First-principles data

According to r2SCAN, a (100) slab of Y5Cu3 intermetallic (space group #123) (2 Cu (out of Y2Cu2) termination above Y3Cu and, on the other side, 2 Y (out of Y2Cu2) termination above Y3Cu) has a mean surface energy of 1.37 J/m² and a mean tensile surface stress averaged over directions of 0.5 N/m.

At the r2SCAN level, a (101) slab of yttrium silver silicide YAg2Si2 (space group #139) (Ag termination above Si and, on the other side, Y termination above Ag) shows a mean surface energy of 1.42 J/m² and a mean tensile surface stress averaged over directions of 0.7 N/m.

At the r2SCAN level, the (10-11) surface of Sc4RhPt2Zn (space group R-3m) (ending in Zn over Sc and, on the other side, ending in Sc over Pt, Sc and Rh) shows a mean surface energy of 1.57 J/m² and a mean tensile surface stress averaged over directions of 1.3 N/m.

At the r2SCAN level, pyrite-type magnesium peroxide (210) (O termination above Mg) shows a mean surface energy of 1.61 J/m², a filled surface states above valence top of 0.76 eV, an empty surface states below conduction bottom of 0.47 eV and a mean tensile surface stress averaged over directions of 0.8 N/m.

At the r2SCAN level, ordered Hf0.375Zr0.625N (10-11) (space group #166) (half a layer of Hf2Zr2 termination above 4 N) shows a mean surface energy of 2.94 J/m² and a mean tensile surface stress averaged over directions of 0.8 N/m.

At the r2SCAN+U level, the (001) surface of Fe4O5 (space group Cmcm) (ending in O over Fe and O and, on the other side, ending in Fe over O and FeO) shows a mean surface energy of 1.14 J/m² and a mean tensile surface stress averaged over directions of -1.0 N/m.

According to r2SCAN+rVV10, Ag3SbTe4 (100) (space group #12) (Ag2Te2 termination above AgSbTe2 and, on the other side, AgSbTe2 termination above Ag2Te2) has a mean surface energy of 0.46 J/m² and a mean tensile surface stress averaged over directions of 1.0 N/m.

According to r2SCAN, a (11-20) slab of zirconium cobalt phosphide Zr2Co12P7 (space group #174) (CoP termination above P and, on the other side, Co termination above Zr2P, Co, CoP and CoP) has a mean surface energy of 2.42 J/m² and a mean tensile surface stress averaged over directions of 1.2 N/m.

At the r2SCAN level, a (21-30) slab of lanthanum indate (LaInO3) (space group #185) (In0.5O (out of LaInO3) termination above half a layer of O, LaIn0.5O (out of LaInO), half a layer of O and LaInO3 and, on the other side, half a layer of O termination above 0.5 In (out of LaInO), half a layer of O, LaIn0.5O2 (out of LaInO3) and LaInO3) shows a mean surface energy of 0.86 J/m², a filled surface states above valence top of 0.29 eV and a mean tensile surface stress averaged over directions of 0.5 N/m.

According to r2SCAN, a (101) slab of BaIrSn3 intermetallic (space group #107) (half a layer of Ba termination above Sn and Ir and, on the other side, half a layer of Ba termination above Sn and Sn) has a mean surface energy of 0.82 J/m² and a mean tensile surface stress averaged over directions of 1.1 N/m.

At the r2SCAN+rVV10 level, Hg2SnS2Br2 (001) (space group #14) (S termination above Hg, Hg (out of HgBr2) and S and, on the other side, 2 Br (out of HgBr2) termination above Sn, S and Sn) shows a mean surface energy of 0.31 J/m² and a mean tensile surface stress averaged over directions of 0.3 N/m.

According to r2SCAN+rVV10, Sb2F13 (012) (space group #2) (F termination above F, Sb, F, F and F and, on the other side, F termination above F, F, Sb, F, F, F and F) (remark: The work function lies outside the usual range, so it may be wrong) has a mean surface energy of 0.15 J/m² and a mean tensile surface stress averaged over directions of 0.0 N/m.

According to r2SCAN, a (0001) slab of molybdenum nitride Mo3N2 (space group #166) (Mo termination above N and, on the other side, N termination above Mo) has a mean surface energy of 3.23 J/m² and a mean tensile surface stress averaged over directions of -4.4 N/m.

According to r2SCAN, B35 CoSn (0001) (2 Sn termination above Co3Sn and, on the other side, Co3Sn termination above 2 Sn) has a mean surface energy of 1.06 J/m² and a mean tensile surface stress averaged over directions of 1.5 N/m.

At the r2SCAN level, the (111) surface of Ru2MnSn (space group Fm-3m) (ending in half a plane of Ru over Sn and, on the other side, ending in half a plane of Ru over Mn) shows a mean surface energy of 2.38 J/m² and a mean tensile surface stress averaged over directions of 2.0 N/m.

At the r2SCAN+U level, a (001) slab of calcium scandium molybdenum oxide Ca2ScMoO6 (space group #14) (2 O termination above ScMo and, on the other side, Ca2O2 termination above 2 O) shows a mean surface energy of 1.24 J/m² and a mean tensile surface stress averaged over directions of -0.2 N/m.

According to r2SCAN, a (01-15) slab of barium nickel oxide BaNi4O8 (space group #166) (half a layer of O termination above 2 Ni and, on the other side, half a layer of O termination above 2 O and BaNi2) has a mean surface energy of 0.95 J/m² and a mean tensile surface stress averaged over directions of 0.6 N/m.

According to r2SCAN, B2 SmCd (100) (Sm termination above Cd and, on the other side, Cd termination above Sm) has a mean surface energy of 1.11 J/m² and a mean tensile surface stress averaged over directions of 1.1 N/m.

According to r2SCAN, the (010) surface of ZnVSF5 (space group P-1) (ending in S over 2 F and, on the other side, ending in 3 F over V) has a mean surface energy of 0.33 J/m² and a mean tensile surface stress averaged over directions of 0.3 N/m.

At the r2SCAN level, CuPt-type PtAg (0001) (Pt termination above Ag and, on the other side, Ag termination above Pt) shows a mean surface energy of 1.29 J/m² and a mean tensile surface stress averaged over directions of 2.9 N/m.

At the r2SCAN level, a (110) slab of titanium tin oxide Ti3Sn7O20 (space group #65) (5 O termination above Ti2Sn3 and, on the other side, 5 O termination above TiSn4) shows a mean surface energy of 1.27 J/m² and a mean tensile surface stress averaged over directions of 1.2 N/m.

According to r2SCAN, a (001) slab of barium gallium silicide Ba3Ga3Si (space group #44) (Ba termination above Ga) has a mean surface energy of 0.27 J/m² and a mean tensile surface stress averaged over directions of 0.7 N/m.

At the r2SCAN level, a (001) slab of TiNb4In intermetallic (space group #65) (TiNb2 termination above Nb2In and, on the other side, Nb2In termination above TiNb2) shows a mean surface energy of 2.18 J/m² and a mean tensile surface stress averaged over directions of 1.7 N/m.

According to r2SCAN, the (11-1) surface of PdAuF4 (space group C2/c) (ending in half a plane of F over Au and, on the other side, ending in half a plane of F over F and F) has a mean surface energy of 0.24 J/m² and a mean tensile surface stress averaged over directions of -0.1 N/m.

According to r2SCAN, a (100) slab of La2MgPt2Zn3 intermetallic (space group #8) (half a layer of La termination above MgZn and, on the other side, half a layer of La termination above La and 2 Zn) has a mean surface energy of 1.07 J/m² and a mean tensile surface stress averaged over directions of 1.1 N/m.

At the r2SCAN level, a (10-10) slab of scandium manganese germanide ScMnGe (space group #189) (Ge termination above Sc and, on the other side, Mn termination above ScMnGe, Mn, Ge and Sc) shows a mean surface energy of 1.65 J/m² and a mean tensile surface stress averaged over directions of 0.7 N/m.

At the r2SCAN level, a (111) slab of Cu2HfIn intermetallic (space group #225) (Cu termination above Hf and, on the other side, In termination above Cu) shows a mean surface energy of 1.69 J/m² and a mean tensile surface stress averaged over directions of 2.7 N/m.

According to r2SCAN, a (111) slab of aluminum titanium nitride AlTi7N8 (space group #225) (half a layer of Ti termination above 4 N) has a mean surface energy of 3.37 J/m² and a mean tensile surface stress averaged over directions of -0.2 N/m.

At the r2SCAN level, the (0001) surface of Sc3PtAl3Ge2 (space group P-62m) (ending in Al3Ge2 over Sc3Pt and, on the other side, ending in Sc3Pt over Al3Ge2) shows a mean surface energy of 1.85 J/m² and a mean tensile surface stress averaged over directions of 2.1 N/m.

At the r2SCAN level, a (001) slab of strontium nickel germanide SrNiGe3 (space group #107) (half a layer of Sr termination above Ge and, on the other side, half a layer of Sr termination above Ni) shows a mean surface energy of 1.11 J/m² and a mean tensile surface stress averaged over directions of 0.1 N/m.

According to r2SCAN+rVV10, SbAs3Te6 (001) (space group #11) (Te termination above As and, on the other side, Te termination above Te and As) has a mean surface energy of 0.21 J/m² and a mean tensile surface stress averaged over directions of 0.2 N/m.

According to r2SCAN+rVV10, the (101) surface of MgZnSn2As4 (space group I-4) (ending in half a plane of As over Zn, As and Sn and, on the other side, ending in half a plane of As over Mg) has a mean surface energy of 0.86 J/m² and a mean tensile surface stress averaged over directions of 1.8 N/m.